{"compound": "gaseous Mo(EtCp)H2", "system": "name: (ethylcyclopentadienyl)dihydridomolybdenum", "method": "PBE0-D3(BJ)//ωB97X-D3(BJ)", "remark": "not checked against measurements; a ground state's spin is unsure", "adiabatic electron affinity EA_ad [eV]": 1.01, "first VDE of the corresponding monoanion [eV]": 1.20}
{"compound": "gaseous SbH2(NMe2)", "system": "name: (dimethylamido)dihydridoantimony", "method": "ωB97M-V//ωB97X-D3(BJ)", "remark": "not checked against measurements; the ion is at best metastable", "adiabatic electron affinity EA_ad [eV]": -0.22, "first VDE of the corresponding monoanion [eV]": 1.04}
{"compound": "gaseous GeH2MeCl", "system": "name: chloro(methyl)germane", "method": "ωB97M-V//ωB97X-D3(BJ)", "remark": "not checked against measurements; the ion is at best metastable; a dipole-bound anion wouldn't show in this basis", "adiabatic electron affinity EA_ad [eV]": -0.02}
{"compound": "gaseous Ga(OSiH3)", "system": "name: (siloxo)gallium", "method": "B2GP-PLYP-D3(BJ)//ωB97X-D3(BJ)", "remark": "not checked against measurements; more diffuse functions might bind the anion more; the ion is at best metastable", "adiabatic electron affinity EA_ad [eV]": -0.07, "first VDE of the corresponding monoanion [eV]": 0.11}
{"compound": "gaseous CoCp(N2)", "system": "name: (cyclopentadienyl)(dinitrogen)cobalt", "method": "ωB97M-V//ωB97X-D3(BJ)", "remark": "not checked against measurements; spin-contaminated", "adiabatic electron affinity EA_ad [eV]": 0.37}
{"compound": "gaseous AlCl(NH3)", "system": "name: amminechloroaluminium", "method": "B2GP-PLYP-D3(BJ)//ωB97X-D3(BJ)", "remark": "not checked against measurements; the ion is at best metastable; a dipole-bound anion wouldn't show in this basis", "electron affinity (adiabatic, anion in loosely held pieces) [eV]": -0.16}
{"compound": "gaseous SiH2(iPr-amd)", "system": "name: (N,N'-diisopropylacetamidinato)dihydridosilicon", "method": "ωB97M-V//ωB97X-D3(BJ)", "remark": "not checked against measurements", "adiabatic electron affinity including structural rearrangement of the anion [eV]": 1.38}
{"compound": "gaseous AlMe2F", "system": "name: fluorodimethylaluminium", "method": "B2GP-PLYP-D3(BJ)//ωB97X-D3(BJ)", "remark": "not checked against measurements; the ion is at best metastable", "adiabatic electron affinity EA_ad [eV]": 0.04, "first VDE of the corresponding monoanion [eV]": 0.85}